Computed values

Calculations on TeSe<sub>4</sub> (Cc) with r2SCAN+rVV10 shifted to the HSE06 gap yield an index of refraction at 589 nm for light polarized 31° from the c-axis of 3.55, a refractive index n at 59° from [100] (λ = 589 nm) of 3.76 and a refractive index n along [010] at λ = 589 nm of 4.30.
With r2SCAN, we obtain for Pd<sub>9</sub>Mn<sub>2</sub>Cr (P4/mmm) a ΔH<sub>f</sub> of -0.29 eV/atom.
With r2SCAN, we obtain for Sn<sub>5</sub>GaIn<sub>8</sub> (I-4) an average net Bader charge per In atom of 0.12 e, an average net Bader charge per Ga atom of -0.18 e and an average net Bader charge per Sn atom of -0.16 e.
Calculations on Nb<sub>3</sub>LaO<sub>9</sub> (C2/m) with r2SCAN yield an effective mass of electrons of 0.60 mₑ.
Calculations on TmSm<sub>2</sub>Na<sub>3</sub>S<sub>6</sub> (C2/m) with r2SCAN yield a d<sub>NN</sub>(Tm–S) of 2.72 Å, a d<sub>NN</sub>(Sm–S) of 2.80 Å and a d<sub>NN</sub>(Na–S) of 2.90 Å.
With r2SCAN, we obtain for Cu<sub>2</sub>Sr<sub>2</sub>SbP (P-6m2) a Sr 4d partial density of states at the Fermi level per eV per Sr atom of 0.19, a Cu 3d partial density of states at the Fermi level per eV per Cu atom of 0.014, a Sb 5s partial density of states at the Fermi level per eV per Sb atom of 0.00, a Sb 5p partial density of states at the Fermi level per eV per Sb atom of 0.081 and a P 3p partial density of states at the Fermi level per eV per P atom of 0.023.
With r2SCAN, we obtain for barium phosphate (Ba<sub>3</sub>(PO<sub>4</sub>)<sub>2</sub>) (P2<sub>1</sub>/c) a stiffness coefficient c<sub>46</sub> of 3.9 GPa.
With r2SCAN, we obtain for Sn<sub>12</sub>CaNa<sub>10</sub> (I-43m) an effective mass of electrons of 0.50 mₑ.
Calculations on Al<sub>6</sub>Ta<sub>10</sub>B (P-31m) with r2SCAN yield a rigidity modulus of 104 GPa, a Young's modulus (Y) of 263 GPa, a Poisson coefficient of 0.27, a mass per unit volume of 11.9 g/cm³, an incompressibility K of 190 GPa and a universal anisotropic index of 0.36.
With r2SCAN, we obtain for WNbTa<sub>2</sub> (P4/mmm) a Ta 5d partial density of states at the Fermi level per eV per Ta atom of 0.84, a Nb 4d partial density of states at the Fermi level per eV per Nb atom of 1.07 and a W 5d partial density of states at the Fermi level per eV per W atom of 0.91.
With r2SCAN, we obtain for Pd<sub>2</sub>BaS<sub>3</sub> (P4<sub>1</sub>2<sub>1</sub>2) a m* of holes parallel to the (001) plane of 1.1 mₑ and a hole effective mass along the c axis of 1.8 mₑ.
With r2SCAN, we obtain for Ga<sub>2</sub>YCa (P4/mmm) an imaginary part of the interband dielectric function at 3 eV of 10 and an imaginary part of the interband dielectric function at 5 eV of 4.0.
With r2SCAN + SOC, we obtain for AlAgSiSe<sub>4</sub> (I-4) a spin-orbit-induced spin splitting in the valence band of 30 meV and a spin splitting of the conduction band of 0.00 meV.
Calculations on MnSrO<sub>2</sub>Cl (Cmcm) with r2SCAN+U yield a d<sub>NN</sub>(Mn–O) of 1.88 Å, a d<sub>NN</sub>(Sr–O) of 2.52 Å and a d<sub>NN</sub>(Mn–Cl) of 2.94 Å.
With r2SCAN shifted to the HSE06 gap + SOC, we obtain for AgZnIrF6 (P-31c) a n(E ⊥ c) at 589 nm of 1.67 and a real part of the refractive index for E ∥ c at 589 nm of 1.64.
Calculations on SnPbH<sub>2</sub>Cl<sub>8</sub> (C2/m) with r2SCAN+rVV10 yield a ΔH<sub>f</sub> of -1.05 eV/atom.